First-principles data

We ran PBEsol+DMFT on NbPt (P4/nmm) and found that its long-time d-shell moment in the paramagnet (maximum over sites) is 0.082 Bohr magnetons, its largest instantaneous d-electron local moment is 1.723 Bohr magnetons and its quasiparticle mass enhancement factor m*/m_b is 1.086.
When HfRu2Cu (P4/mmm, no. 123) (pressurized to 12 GPa) is calculated with PBEsol+DMFT, the long-time d-shell moment in the paramagnet (maximum over sites) is 0.206 Bohr magnetons, the largest instantaneous d-electron local moment is 1.505 Bohr magnetons and the quasiparticle mass enhancement factor m*/m_b is 1.209.
We ran PBEsol+DMFT on Ni3GeSe4 (Amm2) and found that its long-time d-shell moment in the paramagnet (maximum over sites) is 0.325 Bohr magnetons, its largest instantaneous d-electron local moment is 1.070 Bohr magnetons and its quasiparticle mass enhancement factor m*/m_b is 1.911.
We ran PBEsol+DMFT on FeCo3Zn4 (P4/mmm, no. 123) and found that its long-time d-shell moment in the paramagnet (maximum over sites) is 1.972 Bohr magnetons and its largest instantaneous d-electron local moment is 2.372 Bohr magnetons.
We ran PBEsol+DMFT on CuFe3Ni3 (R3m) and found that its long-time d-shell moment in the paramagnet (maximum over sites) is 1.897 Bohr magnetons and its largest instantaneous d-electron local moment is 2.420 Bohr magnetons.
We ran PBEsol+DMFT on FeWO4 (P-1, no. 2) and found that its long-time d-shell moment in the paramagnet (maximum over sites) is 3.787 Bohr magnetons and its largest instantaneous d-electron local moment is 3.819 Bohr magnetons.
When Hf5MoCo4 (P4/mmm) is calculated with PBEsol+DMFT, the long-time d-shell moment in the paramagnet (maximum over sites) is 0.524 Bohr magnetons, the largest instantaneous d-electron local moment is 1.746 Bohr magnetons and the quasiparticle mass enhancement factor m*/m_b is 1.653.
We ran PBEsol+DMFT on Ni2CoAl4 (P4/mmm, no. 123) and found that its long-time d-shell moment in the paramagnet (maximum over sites) is 0.377 Bohr magnetons, its largest instantaneous d-electron local moment is 1.357 Bohr magnetons and its quasiparticle mass enhancement factor m*/m_b is 1.396.
When Li2LaNi (Cmcm, no. 63) is calculated with PBEsol+DMFT, the long-time d-shell moment in the paramagnet (maximum over sites) is 0.047 Bohr magnetons, the largest instantaneous d-electron local moment is 0.971 Bohr magnetons and the quasiparticle mass enhancement factor m*/m_b is 1.089.
We ran PBEsol+DMFT on Zr2NiSi (Pmmn, no. 59) and found that its long-time d-shell moment in the paramagnet (maximum over sites) is 0.068 Bohr magnetons, its largest instantaneous d-electron local moment is 1.059 Bohr magnetons and its quasiparticle mass enhancement factor m*/m_b is 1.063.
When NbO2 (Fm-3m) is calculated with PBEsol+DMFT, the long-time d-shell moment in the paramagnet (maximum over sites) is 0.898 Bohr magnetons and the largest instantaneous d-electron local moment is 1.482 Bohr magnetons.
We ran PBEsol+DMFT on HfTiCoIn (P4mm, no. 99) (uniaxially strained by +1% along [110]) and found that its long-time d-shell moment in the paramagnet (maximum over sites) is 0.412 Bohr magnetons, its largest instantaneous d-electron local moment is 1.644 Bohr magnetons and its quasiparticle mass enhancement factor m*/m_b is 1.341.
When MnFe2Cd (P4/mmm) is calculated with PBEsol+DMFT, the long-time d-shell moment in the paramagnet (maximum over sites) is 3.303 Bohr magnetons and the largest instantaneous d-electron local moment is 3.499 Bohr magnetons.
We ran PBEsol+DMFT on ScCo2 (Fd-3m, no. 227) (using the UCo2 cell parameters) and found that its long-time d-shell moment in the paramagnet (maximum over sites) is 0.295 Bohr magnetons, its largest instantaneous d-electron local moment is 1.468 Bohr magnetons and its quasiparticle mass enhancement factor m*/m_b is 1.514.
When KRuO3 (R-3, no. 148) ((0001)-plane biaxial strain: +4.5%) is calculated with PBEsol+DMFT, the long-time d-shell moment in the paramagnet (maximum over sites) is 0.410 Bohr magnetons, the largest instantaneous d-electron local moment is 1.764 Bohr magnetons and the quasiparticle mass enhancement factor m*/m_b is 1.393.
We ran PBEsol+DMFT on CdI2-type PdTe2 (shear strain of +1.5% between the [0001] and [1-100] directions) and found that its long-time d-shell moment in the paramagnet (maximum over sites) is 0.032 Bohr magnetons, its largest instantaneous d-electron local moment is 0.817 Bohr magnetons and its quasiparticle mass enhancement factor m*/m_b is 1.018.
We ran PBEsol+DMFT on La3Ni2 (I4/mmm, no. 139) and found that its long-time d-shell moment in the paramagnet (maximum over sites) is 0.091 Bohr magnetons, its largest instantaneous d-electron local moment is 1.021 Bohr magnetons and its quasiparticle mass enhancement factor m*/m_b is 1.136.
When Nb4Cd3 (I4/mmm, no. 139) is calculated with PBEsol+DMFT, the long-time d-shell moment in the paramagnet (maximum over sites) is 0.209 Bohr magnetons, the largest instantaneous d-electron local moment is 1.788 Bohr magnetons and the quasiparticle mass enhancement factor m*/m_b is 1.133.
When NbIrCo6 (P4/mmm, no. 123) is calculated with PBEsol+DMFT, the long-time d-shell moment in the paramagnet (maximum over sites) is 0.444 Bohr magnetons, the largest instantaneous d-electron local moment is 1.726 Bohr magnetons and the quasiparticle mass enhancement factor m*/m_b is 1.591.
We ran PBEsol+DMFT on FeRhPdGa (F-43m, no. 216) and found that its long-time d-shell moment in the paramagnet (maximum over sites) is 2.855 Bohr magnetons and its largest instantaneous d-electron local moment is 2.980 Bohr magnetons.
We ran PBEsol+DMFT on Nb3RuMo4 (P4/mmm, no. 123) and found that its long-time d-shell moment in the paramagnet (maximum over sites) is 0.261 Bohr magnetons, its largest instantaneous d-electron local moment is 1.788 Bohr magnetons and its quasiparticle mass enhancement factor m*/m_b is 1.172.
We ran PBEsol+DMFT on Hf2FeCo6 (C2/m, no. 12) and found that its long-time d-shell moment in the paramagnet (maximum over sites) is 1.120 Bohr magnetons, its largest instantaneous d-electron local moment is 2.016 Bohr magnetons and its quasiparticle mass enhancement factor m*/m_b is 1.903.
When CoPd4In5 (P4/mmm) is calculated with PBEsol+DMFT, the long-time d-shell moment in the paramagnet (maximum over sites) is 0.431 Bohr magnetons, the largest instantaneous d-electron local moment is 1.375 Bohr magnetons and the quasiparticle mass enhancement factor m*/m_b is 1.415.
We ran PBEsol+DMFT on CrAs2 (C2/m, no. 12) and found that its long-time d-shell moment in the paramagnet (maximum over sites) is 0.389 Bohr magnetons, its largest instantaneous d-electron local moment is 1.998 Bohr magnetons and its quasiparticle mass enhancement factor m*/m_b is 1.365.
When Co5Pt4Ni (Pmmm) is calculated with PBEsol+DMFT, the long-time d-shell moment in the paramagnet (maximum over sites) is 1.198 Bohr magnetons, the largest instantaneous d-electron local moment is 1.760 Bohr magnetons and the quasiparticle mass enhancement factor m*/m_b is 2.628.
When BaVO2H (P4/mmm, no. 123) is calculated with PBEsol+DMFT, the long-time d-shell moment in the paramagnet (maximum over sites) is 1.924 Bohr magnetons, the largest instantaneous d-electron local moment is 2.216 Bohr magnetons and the quasiparticle mass enhancement factor m*/m_b is 7.723.
We ran PBEsol+DMFT on YMnFeSi2 (C2, no. 5) and found that its long-time d-shell moment in the paramagnet (maximum over sites) is 1.915 Bohr magnetons and its largest instantaneous d-electron local moment is 2.569 Bohr magnetons.
When RbCuMnTe2 (I-4m2, no. 119) (uniaxially strained by -1.2% along [001]) is calculated with PBEsol+DMFT, the long-time d-shell moment in the paramagnet (maximum over sites) is 4.763 Bohr magnetons and the largest instantaneous d-electron local moment is 4.789 Bohr magnetons.
We ran PBEsol+DMFT on La2PdPtGe2N2 (P-4m2, no. 115) (uniaxially strained by +0.8% along [110]) and found that its long-time d-shell moment in the paramagnet (maximum over sites) is 0.027 Bohr magnetons, its largest instantaneous d-electron local moment is 0.747 Bohr magnetons and its quasiparticle mass enhancement factor m*/m_b is 1.007.
We ran PBEsol+DMFT on TiMnTe4 (C2/m, no. 12) ((100)-plane biaxial strain: +0.8%) and found that its long-time d-shell moment in the paramagnet (maximum over sites) is 3.428 Bohr magnetons and its largest instantaneous d-electron local moment is 3.607 Bohr magnetons.
When TiBr2Cl (Amm2, no. 38) is calculated with PBEsol+DMFT, the long-time d-shell moment in the paramagnet (maximum over sites) is 0.535 Bohr magnetons, the largest instantaneous d-electron local moment is 1.437 Bohr magnetons and the quasiparticle mass enhancement factor m*/m_b is 1.644.
When Sr2CoGe (R3m, no. 160) is calculated with PBEsol+DMFT, the long-time d-shell moment in the paramagnet (maximum over sites) is 0.317 Bohr magnetons, the largest instantaneous d-electron local moment is 1.413 Bohr magnetons and the quasiparticle mass enhancement factor m*/m_b is 1.304.